{"formula": "Ti_Co defect 4.3 Å beneath the Co/Si-terminated (100) surface of CoSi", "xc": "BEEF-vdW on rescaled rev-vdW-DF2 geometries", "remark": "the same calculation in rev-vdW-DF2 missed its lab check on pure metals; the clean slab may be magnetic", "substitution energy (Ti taken from solid Ti, Co returned to ferromagnetic solid Co) [eV]": 1.42}
{"formula": "F_Co defect 3.8 Å beneath the Co/Si-terminated (110) surface of CoSi2", "case": "fluorine relaxes away from the ideal site", "xc": "RPBE on rescaled rev-vdW-DF2 geometries", "remark": "the same calculation in rev-vdW-DF2 missed its lab check on pure metals", "substitution energy (F taken from gaseous HF minus ½ H2, Co returned to ferromagnetic solid Co) [eV]": 2.77}
{"formula": "S in place of one Si atom 4.4 Å below the Si-terminated tetragonal WSi2(112) surface", "xc": "RPBE on rescaled rev-vdW-DF2 geometries", "remark": "the same calculation in rev-vdW-DF2 missed its lab check on pure metals", "substitution energy (S taken from gaseous H2S minus H2, Si returned to solid Si) [eV]": 1.60}
{"formula": "Si in place of one Ti atom 4.2 Å below the Si-terminated C49-TiSi2(021) surface", "case": "axes a < c < b", "xc": "rev-vdW-DF2", "remark": "this method missed its lab check on pure metals; the real surface would probably be partly covered by its own adatoms", "substitution energy (Si taken from solid Si, Ti returned to solid Ti) [eV]": 4.45}
{"formula": "Ge substituting for one Zr atom at a depth of 1.1 Å in Si-terminated ZrSi2(021)", "case": "axes c < a < b, Ge relaxes off the site", "xc": "BEEF-vdW on rescaled rev-vdW-DF2 geometries", "remark": "the same calculation in rev-vdW-DF2 missed its lab check on pure metals; metastable, as a structure with a displaced host atom lies lower", "substitution energy (Ge taken from solid Ge, Zr returned to solid Zr) [eV]": 3.39}
{"formula": "single Ge-for-Al substitution in the terminating Al plane of RuAl(100)", "xc": "BEEF-vdW on rescaled rev-vdW-DF2 geometries", "remark": "the same calculation in rev-vdW-DF2 missed its lab check on pure metals", "substitution energy (Ge taken from solid Ge, Al returned to solid Al) [eV]": 0.54, "segregation energy (from the like site 5.8 Å deep, negative if this site is favored) [eV]": -0.04}
{"formula": "Pd(111) slab with a single P-for-Pd substitution at 2.3 Å depth", "case": "phosphorus relaxes away from the ideal site", "xc": "RPBE on rescaled rev-vdW-DF2 geometries", "remark": "the same calculation in rev-vdW-DF2 missed its lab check on pure metals", "substitution energy (P taken from gaseous PH3 minus 3/2 H2, Pd returned to solid Pd) [eV]": -1.14, "segregation energy (from the like site 4.5 Å deep, negative if this site is favored) [eV]": -0.33}
{"formula": "Ti in place of one Ru atom 4.2 Å below the Ru(0001) surface", "xc": "rev-vdW-DF2", "remark": "this method missed its lab check on pure metals", "substitution energy (Ti taken from solid Ti, Ru returned to solid Ru) [eV]": -0.97}
{"formula": "Al in place of one Mo atom in the top plane of the Mo(100) surface", "xc": "BEEF-vdW on rescaled rev-vdW-DF2 geometries", "remark": "the same calculation in rev-vdW-DF2 missed its lab check on pure metals", "substitution energy (Al taken from solid Al, Mo returned to solid Mo) [eV]": -1.51, "segregation energy (from the like site 4.6 Å deep, negative if this site is favored) [eV]": -1.36}
{"formula": "(0001) face of titanium with one platinum atom incorporated substitutionally in its first atomic layer", "xc": "r2SCAN+rVV10 on rescaled rev-vdW-DF2 geometries", "remark": "the same calculation in rev-vdW-DF2 missed its lab check on pure metals; magnetic, but relaxed without spin", "substitution energy (Pt taken from solid Pt, Ti returned to solid Ti) [eV]": -2.32, "segregation energy (from the like site 4.5 Å deep, negative if this site is favored) [eV]": -0.41}
{"formula": "Cu(110) slab with a single W-for-Cu substitution at 3.7 Å depth", "xc": "rev-vdW-DF2", "remark": "this method missed its lab check on pure metals", "substitution energy (W taken from solid W, Cu returned to solid Cu) [eV]": 2.06}
{"formula": "Al-terminated Al3Ta(110) slab with W substituted at one Al site 5.3 Å below the surface", "xc": "r2SCAN+rVV10 on rescaled rev-vdW-DF2 geometries", "remark": "the same calculation in rev-vdW-DF2 missed its lab check on pure metals", "substitution energy (W taken from solid W, Al returned to solid Al) [eV]": 2.04}
{"formula": "F in place of one Al atom 2.4 Å below the Al(111) surface", "case": "F relaxes off the site", "xc": "rev-vdW-DF2", "remark": "this method missed its lab check on pure metals; metastable, as the impurity lies lower away from the site", "substitution energy (F taken from gaseous HF minus ½ H2, Al returned to solid Al) [eV]": -0.13, "segregation energy (from the like site 4.7 Å deep, negative if this site is favored) [eV]": -0.16}
{"formula": "I in place of one Si atom 2.6 Å below the Si-terminated MnP-type RhSi(011) surface", "case": "axes b < a < c", "xc": "rev-vdW-DF2", "remark": "this method missed its lab check on pure metals", "substitution energy (I taken from gaseous HI minus ½ H2, Si returned to solid Si) [eV]": 3.27}
{"formula": "substitutional Cu on one Si site 2.5 Å below the Si-terminated (112) surface of tetragonal MoSi2", "xc": "rev-vdW-DF2", "remark": "this method missed its lab check on pure metals", "substitution energy (Cu taken from solid Cu, Si returned to solid Si) [eV]": 1.36, "segregation energy (from the like site 4.4 Å deep, negative if this site is favored) [eV]": -0.33}
{"formula": "Ir(111) slab with a single N-for-Ir substitution at 2.2 Å depth", "case": "nitrogen relaxes away from the ideal site", "xc": "BEEF-vdW on rescaled rev-vdW-DF2 geometries", "remark": "the same calculation in rev-vdW-DF2 missed its lab check on pure metals", "substitution energy (N taken from gaseous NH3 minus 3/2 H2, Ir returned to solid Ir) [eV]": 3.89, "segregation energy (from the like site 4.4 Å deep, negative if this site is favored) [eV]": -0.65}
{"formula": "Sn in place of one Ir atom 4.4 Å below the Al/Ir-terminated IrAl(110) surface", "xc": "rev-vdW-DF2", "remark": "this method missed its lab check on pure metals", "substitution energy (Sn taken from solid α-Sn, Ir returned to solid Ir) [eV]": 3.97}
{"formula": "Sc-terminated ScSi(010) slab with Al substituted at one Sc site 2.6 Å below the surface", "case": "axes c < a < b", "xc": "r2SCAN+rVV10 on rescaled rev-vdW-DF2 geometries", "remark": "the same calculation in rev-vdW-DF2 missed its lab check on pure metals", "substitution energy (Al taken from solid Al, Sc returned to solid Sc) [eV]": 2.74}
{"formula": "Mo_Al defect 2.2 Å beneath the Al/Rh-terminated (110) surface of RhAl", "xc": "rev-vdW-DF2", "remark": "this method missed its lab check on pure metals", "substitution energy (Mo taken from solid Mo, Al returned to solid Al) [eV]": 2.85, "segregation energy (from the like site 4.3 Å deep, negative if this site is favored) [eV]": -0.60}
{"formula": "Hf filling a single Ni vacancy 3.8 Å beneath the δ-Ni2Si(100) surface with Ni termination", "case": "indexed with b < a < c", "xc": "r2SCAN+rVV10 on rescaled rev-vdW-DF2 geometries", "remark": "the same calculation in rev-vdW-DF2 missed its lab check on pure metals; the clean slab may be magnetic; a whole plane shifted sideways, so it may depend on the slab's size", "substitution energy (Hf taken from solid Hf, Ni returned to ferromagnetic solid Ni) [eV]": 1.13}
{"formula": "Si-terminated PtSi(011) slab with F substituted at one Si site 3.1 Å below the surface", "case": "indexed with b < a < c", "xc": "BEEF-vdW on rescaled rev-vdW-DF2 geometries", "remark": "the same calculation in rev-vdW-DF2 missed its lab check on pure metals", "substitution energy (F taken from gaseous HF minus ½ H2, Si returned to solid Si) [eV]": 2.14, "segregation energy (from the like site 5.1 Å deep, negative if this site is favored) [eV]": 0.02}
{"formula": "P_Si defect 5.1 Å beneath the Si/Ti-terminated (0001) surface of Ti5Si3", "xc": "r2SCAN+rVV10 on rescaled rev-vdW-DF2 geometries", "remark": "the same calculation in rev-vdW-DF2 missed its lab check on pure metals; the slab may have a lower magnetic state", "substitution energy (P taken from gaseous PH3 minus 3/2 H2, Si returned to solid Si) [eV]": -1.23}
{"formula": "Si-terminated IrSi(011) slab with Mg substituted at one Si site 4.5 Å below the surface", "case": "indexed with b < a < c", "xc": "r2SCAN+rVV10 on rescaled rev-vdW-DF2 geometries", "remark": "the same calculation in rev-vdW-DF2 missed its lab check on pure metals; a whole plane shifted sideways, so it may depend on the slab's size", "substitution energy (Mg taken from solid Mg, Si returned to solid Si) [eV]": 1.76}
{"formula": "N_Al defect 4.2 Å beneath the Al/Ni-terminated (110) surface of NiAl", "case": "nitrogen relaxes away from the ideal site", "xc": "rev-vdW-DF2", "remark": "this method missed its lab check on pure metals", "substitution energy (N taken from gaseous NH3 minus 3/2 H2, Al returned to solid Al) [eV]": 4.18}
{"formula": "Pt_Al defect 2.1 Å beneath the Al/Co-terminated (110) surface of CoAl", "xc": "r2SCAN+rVV10 on rescaled rev-vdW-DF2 geometries", "remark": "the same calculation in rev-vdW-DF2 missed its lab check on pure metals; the slab may have a lower magnetic state", "substitution energy (Pt taken from solid Pt, Al returned to solid Al) [eV]": 2.01}
{"formula": "substitutional Ir on the W site in amorphous Ru46W28N26", "case": "unweighted average over sites", "xc": "RPBE on r2SCAN geometries", "remark": "not checked against measurements; a learned potential made the glass; only 2 sites gave a value", "substitution energy (against bulk Ir and bulk W) [eV]": 1.11}
{"formula": "C substituting for one Nb atom at a depth of 3.3 Å in Si-terminated NbSi2(10-12)", "case": "carbon relaxes away from the ideal site", "xc": "rev-vdW-DF2", "remark": "this method missed its lab check on pure metals; a host atom moved far off its site", "substitution energy (C taken from gaseous CH4 minus 2 H2, Nb returned to solid Nb) [eV]": 5.54, "segregation energy (from the like site 4.1 Å deep, negative if this site is favored) [eV]": -1.26}
{"formula": "Re on Ta's site in amorphous Ru50Ta50", "case": "mean over sites", "xc": "r2SCAN", "remark": "not checked against measurements; a learned potential made the glass; only 2 sites gave a value", "substitution energy (against bulk Re and bulk Ta) [eV]": 0.54}
{"formula": "Br substituting for one Si atom in the top layer of the Ni/Si-terminated NiSi(111) surface", "case": "indexed with b < a < c", "xc": "rev-vdW-DF2", "remark": "this method missed its lab check on pure metals; metastable, as the impurity lies lower away from the site", "substitution energy (Br taken from gaseous HBr minus ½ H2, Si returned to solid Si) [eV]": -0.14, "segregation energy (from the like site 4.9 Å deep, negative if this site is favored) [eV]": -3.16}
{"formula": "substitutional Zn on the Ta site in amorphous Ta50Si20N30", "case": "unweighted average over sites", "xc": "RPBE on r2SCAN geometries", "remark": "not checked against measurements; a learned potential made the glass", "substitution energy (against bulk Zn and bulk Ta) [eV]": 1.47}
{"formula": "P_Al in γ-TiAl(110) (Al termination, depth 5.5 Å)", "case": "planes indexed using the cell with four atoms", "xc": "r2SCAN+rVV10 on rescaled rev-vdW-DF2 geometries", "remark": "the same calculation in rev-vdW-DF2 missed its lab check on pure metals; the slab may have a lower magnetic state", "substitution energy (P taken from gaseous PH3 minus 3/2 H2, Al returned to solid Al) [eV]": -0.63}
{"formula": "B-doped stepped Rh(211) (one dopant atom on the Rh site 2.2 Å below the surface)", "case": "boron relaxes away from the ideal site", "xc": "rev-vdW-DF2", "remark": "this method missed its lab check on pure metals", "substitution energy (B taken from gaseous BH3 minus 3/2 H2, Rh returned to solid Rh) [eV]": -0.63, "segregation energy (from the like site 4.5 Å deep, negative if this site is favored) [eV]": -0.78}